PBEsol run on α-cristobalite SiO2(101) with 4.9 single silanols per nm², band of the Si-O stretch of OH bonded to Si (mixed with the motion of the slab's own bonds; bend of OH bonded to Ge; 6 modes per cell) at the reacting site before the step Ge-O-H* + HfCl4 → Ge-O-HfCl3* + HCl (earlier: GeCl4 binds at O-H and loses Cl as HCl, then H2O replaces the grafted group's Cl with OH, releasing HCl (three times)), 1.6 nm² cell finished: average length of the stretching bonds = 1.637 Å